Computed values

When the elementary step CH3OH* → CH3O* + H* on EtCp-covered Ru(0001) (1.3 EtCp nm⁻²) (lateral cell area: 1.59 nm²) is calculated with r²SCAN+rVV10//rev-vdW-DF2 (remark: not checked against measurements), the reaction energy with each species adsorbed separately is -0.74 eV.